DFT results

Crystal  Case  Theory  Remark  log₁₀ of the desorption rate coefficient in s⁻¹ at 200 °C  log₁₀ of the desorption rate coefficient in s⁻¹ at 300 °C  log₁₀ of the desorption rate coefficient in s⁻¹ at 400 °C
EtCpH(ads) on Ru(10-11)  EtCpH: 1-ethylcyclopentadiene  detailed balance with unit sticking on RPBE//rev-vdW-DF2  the same calculation in rev-vdW-DF2 missed its lab check on binding energies  10.3  11.9  12.9
atomic I adsorbed on Si-terminated ZrSi2(021) (axes c < a < b)  -  detailed balance with unit sticking on rev-vdW-DF2  this method missed its lab check on binding energies  -17.7  -12.1  -8.3
CH2CHCCH adsorbed on the Rh(211) surface  -  detailed balance with unit sticking on optB88-vdW//rev-vdW-DF2  the same calculation in rev-vdW-DF2 missed its lab check on binding energies  -19.6  -12.9  -8.1
Al/Ir-terminated IrAl(110) with adsorbed AlClF2  -  detailed balance with unit sticking on rev-vdW-DF2  this method missed its lab check on binding energies  -5.2  -1.3  1.4
CpH adsorbed on Mo/Si-terminated tetragonal MoSi2(110)  -  detailed balance with unit sticking on rev-vdW-DF2  this method missed its lab check on binding energies  0.1  3.3  5.5
Ni/Si-terminated NiSi(111) with adsorbed CH3I  -  detailed balance with unit sticking on optB88-vdW//rev-vdW-DF2  the same calculation in rev-vdW-DF2 missed its lab check on binding energies  8.7  9.7  10.4
adsorbed AlI3 on Al-terminated θ-CuAl2(001)  -  detailed balance with unit sticking on rev-vdW-DF2  this method missed its lab check on binding energies; some starts fell apart, so it may be short-lived  -5.3  -1.5  1.2
CH2CCH2 adsorbed on the Ir(111) surface  -  detailed balance with unit sticking on optB88-vdW//rev-vdW-DF2  the same calculation in rev-vdW-DF2 missed its lab check on binding energies  -8.1  -3.6  -0.4
AlBr3 on Al-terminated Al3Ta(110)  -  detailed balance with unit sticking on RPBE//rev-vdW-DF2  the same calculation in rev-vdW-DF2 missed its lab check on binding energies  1.9  4.4  6.2
N/Ti-terminated TiN(100) with adsorbed Ti(CH3)Cl3  -  detailed balance with unit sticking on RPBE//rev-vdW-DF2  the same calculation in rev-vdW-DF2 missed its lab check on binding energies  2.6  5.4  7.4
Pt(acac)2 adsorbed on the Pt(111) surface  acac: acetylacetonate  detailed balance with unit sticking on optB88-vdW//rev-vdW-DF2  the same calculation in rev-vdW-DF2 missed its lab check on binding energies  -7.0  -2.2  1.1
SiCl3I on Si-terminated NbSi2(10-12)  -  detailed balance with unit sticking on rev-vdW-DF2  this method missed its lab check on binding energies  11.2  12.0  12.6
Al/Rh-terminated RhAl(110) with adsorbed H2O  -  detailed balance with unit sticking on rev-vdW-DF2  this method missed its lab check on binding energies  10.1  10.9  11.4
AlH(CH3)Br on Al-terminated Al3Ti(110)  -  detailed balance with unit sticking on r2SCAN+rVV10//rev-vdW-DF2  the same calculation in rev-vdW-DF2 missed its lab check on binding energies  -3.4  0.2  2.7
CO2 on Si-terminated Mo3Si(110)  -  detailed balance with unit sticking on rev-vdW-DF2  this method missed its lab check on binding energies  12.1  12.9  13.4
ZnF2 adsorbed on Mo(110)  -  detailed balance with unit sticking on RPBE//rev-vdW-DF2  the same calculation in rev-vdW-DF2 missed its lab check on binding energies; an adsorbate has partly split; some starts fell apart, so it may be short-lived  -4.2  -0.8  1.5